First-principles data

- Ni<sub>3</sub>AgSn<sub>3</sub> [Cm, No. 8], (010) facet, 10.2 Å thick: r2SCAN density of states N(E) averaged over approximately E<sub>F</sub> ± 0.2 eV 0.631 states/eV per atom
- CrWCo<sub>10</sub> [Cm, No. 8]: PBEsol (remark: doubtful: it relaxed to a cell whose proportions differ from the given one's by over 8%) density of states N(E) averaged over approximately E<sub>F</sub> ± 0.4 eV 1.199 states/eV per atom, spin polarization ratio near the Fermi energy -13.54 %, largest local magnetic moment (spin contribution) 1.433 μB, alloy formation enthalpy from the Amm2 parent compounds CrCo<sub>5</sub> and WCo<sub>5</sub> -2.532 meV atom⁻¹
- Sr<sub>2</sub>RuRhO<sub>6</sub> [R-3, No. 148], neutral hydrogen interstitial, 30-atom simulation cell: r2SCAN+D3(BJ)-ATM total spin magnetic moment of the cell 8 μB, largest local magnetic moment (spin contribution) 1.565 μB
- barium lanthanum ruthenium oxide (Ba2LaRuO6) [P-1, #2], Cl substitutional on O (site 1 of 3), 1-in-24 replacement: HSE06 (remark: not the ground state; doubtful) calculated largest spacing between adjacent energy levels near the Fermi level 1.035 eV
- HfPdNi [I4mm], (110) surface, 9.3 Å film: v2-sregTM density of states N(E) averaged over approximately E<sub>F</sub> ± 0.2 eV 0.662 states/eV per atom
- AgSn<sub>5</sub> [Cmmm, No. 65], (010) facet, 7.3 Å thick: MS-B86bl (remark: doubtful) density of states N(E) averaged over approximately E<sub>F</sub> ± 0.2 eV 0.632 states/eV per atom
- HfZr5NbN7 [R3m], neutral Zr vacancy (site 2 of 5), 42-atom cell: r2SCAN+SOC density of states N(E) averaged over approximately E<sub>F</sub> ± 0.4 eV 0.295 states/eV per atom
- wolframite-type ScNbO4 [P2/c], (110) surface, 11.0 Å film: r2SCAN electron affinity (EA) 3.42 eV
- Na3Sr2CaSb2Bi [Amm2]: HSE06 calculated band-gap energy 1.29 eV
- FeCo2Ga [Fm-3m], Zn substituting for Co, 25% Zn: PBEsol density of states N(E) averaged over approximately E<sub>F</sub> ± 0.4 eV 0.666 states/eV per atom, spin polarization ratio near the Fermi energy -44.06 %, total spin magnetic moment of the cell 8.835 μB, largest local magnetic moment (spin contribution) 2.654 μB
- Ca<sub>2</sub>Al<sub>3</sub> [Fdd2, No. 43], (100) facet, 12.7 Å thick: HSE06 calculated band-gap energy 0.00 eV
- ScMo<sub>5</sub> [Cmmm, No. 65]: HSE06 density of states N(E) averaged over approximately E<sub>F</sub> ± 0.4 eV 0.479 states/eV per atom
- Ca4Al6O13 [I-43m], Sb substituting for Ca, 1 in 8: r2SCAN+D3(BJ)-ATM energy of substitution 6.75 eV
- Ag<sub>2</sub>CdGeSe<sub>3</sub>Te [Cm, No. 8], (010) facet, 8.4 Å thick: LDA IP 5.75 eV
- zircon-type LaVO<sub>4</sub>, sodium on the vanadium site, substitution level 1/6: r2SCAN (remark: doubtful: two programs disagree under PBEsol) energy of substitution 9.87 eV
- InGaTe<sub>3</sub> [Cc, No. 9], (010) facet, 12.8 Å thick: r2SCAN surface energy per unit area 0.28 J/m2